Calculated properties

Ca4SnTe5 (#139)
functional: HSE06 hybrid DFT
theoretical min. direct gap: 1.01 eV
theoretical band gap in the presence of spin-orbit coupling: 0.87 eV
theoretical minimum direct band gap with spin-orbit coupling: 0.87 eV